Calculated properties

formula, space group, case, functional, remark, result
β-Ga2O3, -, "Fe_{i}, q=+3, 5 unpaired e⁻, no carrier–phonon scattering, n_def = 1×10²⁰ cm⁻³, b<c<a", r2SCAN + T-matrix and Boltzmann transport, this method missed its lab check on dopants that give free carriers; the defect's scattering is probably a little low; leaves out scattering by the defect's spin or reorientation, lattice thermal conductivity κ_lat in the [100] direction at 300 K 9.64 W/(m K); lattice thermal conductivity along the b axis at 300 K 14.0 W/(m K); lattice thermal conductivity κ_L along c* at 300 K 12.3 W/(m K)
GaN, -, "P_{i}, 1 × 10²⁰ cm⁻³ neutral defects, each with 1 unpaired spin", r2SCAN + T-matrix and Boltzmann transport, this method missed its lab check; leaves out scattering by the defect's spin or reorientation, phonon thermal conductivity normal to the c-axis at 300 K 96.6 W/(m K); c-axis lattice thermal conductivity κ_L at 300 K 104 W/(m K)
MgO, -, "Re_{Mg}, 1 × 10^20 defects per cm^3, each with charge +2 and 3 unpaired electrons, no phonon scattering by free carriers", HSE06 (partly with r2SCAN force constants) + T-matrix and Boltzmann transport, the same calculation in r2SCAN missed its lab check on dopants that give free carriers; the defect's scattering is probably a little low; leaves out scattering by the defect's spin or reorientation, lattice thermal conductivity at 300 K with defect scattering from force-constant changes only 48.7 W/(m K)
rhombohedral ZnInGaO4, R3m, "Gd_{Zn}, ordered cell, q = +1, no phonon-electron scattering, n_def = 1e20 cm⁻³, isotropic average", PBEsol (partly with r2SCAN force constants) + T-matrix and Boltzmann transport, "the same calculation in r2SCAN missed its lab check on dopants that give free carriers; the defect's scattering is probably a little low; the real, disordered material conducts heat much less well", κ_lat at 300 K with boundary scattering (L = 20 nm) 4.63 W/(m K); κ_lat at 300 K with boundary scattering (L = 100 nm) 7.17 W/(m K); κ_lat at 300 K with boundary scattering (L = 1000 nm) 10.8 W/(m K)
ZnO, -, "Ni_{i}, 1 × 10^20 defects per cm^3, each with charge +2 and 2 unpaired electrons, no scattering by free carriers, mean over crystal directions", r2SCAN + T-matrix and Boltzmann transport, this method missed its lab check on dopants that give free carriers; the defect's scattering is probably a little low; leaves out scattering by the defect's spin or reorientation, κ_lat at 300 K with boundary scattering (L = 20 nm) 8.13 W/(m K); κ_lat at 300 K with boundary scattering (L = 100 nm) 13.6 W/(m K); κ_lat at 300 K with boundary scattering (L = 1000 nm) 20.7 W/(m K)
4H-SiC, P6_3mc, "Ru_{Si}, 4H phase, defect on the Si h site, charge state +1, 1 unpaired spin, without free-carrier scattering, orientationally averaged", HSE06 (partly with r2SCAN force constants) + T-matrix and Boltzmann transport, "the same calculation in r2SCAN missed its lab check on dopants that give free carriers; the defect's scattering is probably a little low; leaves out scattering by the defect's spin or reorientation; rough, as it's largely extrapolated to long waves; rough, as its electronic state depends on the k-points; the force constants are rough", lattice part of the thermal conductivity at 300 K with 1 × 10²¹ defects per cm³ 62.9 W/(m K)
ZnTe, -, "Ge_{Te}, charge -2, defect conc. 1E20 cm-3, w/o free-carrier scattering", r2SCAN + T-matrix and Boltzmann transport, this method missed its lab check on dopants that give free carriers; the change in the bonds probably reaches beyond the atoms calculated, "κ_L (300 K, defect mass perturbation only) 16.9 W/(m K)"
c-In2O3, -, "Se_{O}, 1E20 defects/cm3 of charge +4, Se shifted off its lattice site (interstitial-like, adjacent vacancy), phonon scattering by carriers not included", r2SCAN + T-matrix and Boltzmann transport, this method missed its lab check on dopants that give free carriers, "κ_L (300 K, defect mass perturbation only) 13.0 W/(m K)"
Ge, -, "S_{Ge}, charge +2, defect conc. 1E20 cm-3, w/o free-carrier scattering", HSE06 (partly with r2SCAN force constants) + T-matrix and Boltzmann transport, "the same calculation in r2SCAN missed its lab check on dopants that give free carriers; from a small supercell, whose images affect the defect strongly", κ_lat at 300 K with boundary scattering (L = 20 nm) 7.48 W/(m K); κ_lat at 300 K with boundary scattering (L = 100 nm) 15.4 W/(m K); κ_lat at 300 K with boundary scattering (L = 1000 nm) 27.9 W/(m K)
cubic BN, F-43m, "La_{B}, charge +2, defect conc. 1E20 cm-3, w/o free-carrier scattering", r2SCAN + T-matrix and Boltzmann transport, this method missed its lab check on dopants that give free carriers; the defect's scattering is probably a little low, lattice thermal conductivity at 300 K with defect scattering from force-constant changes only 374 W/(m K)
AlN, -, "Cr_{Al}, neutral defect with 3 unpaired electrons, concentration 1 × 10²⁰ cm⁻³", r2SCAN + T-matrix and Boltzmann transport, this method missed its lab check; leaves out scattering by the defect's spin or reorientation, phonon thermal conductivity normal to the c-axis at 300 K 142 W/(m K); c-axis lattice thermal conductivity κ_L at 300 K 149 W/(m K)
GaAs, -, "Ti_{i}, 1 × 10^20 defects per cm^3, each with charge +1 and 3 unpaired electrons, no phonon scattering by free carriers", r2SCAN + T-matrix and Boltzmann transport, this method missed its lab check on dopants that give free carriers; the defect's scattering is probably a little low; leaves out scattering by the defect's spin or reorientation, κ_lat at 300 K with boundary scattering (L = 20 nm) 5.31 W/(m K); κ_lat at 300 K with boundary scattering (L = 100 nm) 10.6 W/(m K); κ_lat at 300 K with boundary scattering (L = 1000 nm) 19.4 W/(m K)